DFT (r2SCAN) run on interstitial O near the interface of amorphous Al2O3 on amorphous In3GaZn2O8, 2.2 Å into the amorphous Al2O3 from interface 1, bonded to 1 Al + 1 In + 1 O at charge +2, bonded to 2 Al + 1 In at charge -2 (remark: one site in one model; the glass itself may hold the carrier; the same calculation in HSE06 missed its lab check) finished: transition level above valence band of amorphous In3GaZn2O8 (+1/0) = 0.28 eV
HISS run on Si_Hf point defect close to the interface of amorphous HfO2 on amorphous In3GaZn2O8, 0.2 Å into the amorphous In3GaZn2O8 from interface 1, at a site bonded to 6 O (remark: one site in one model; includes a wider rearrangement of the stack; involves a charge at which the stack's own anions bond to each other; not converged with the cell's size; the same calculation in HSE06 missed its lab check) finished: transition level above valence band of amorphous In3GaZn2O8 (+2/0) = 1.47 eV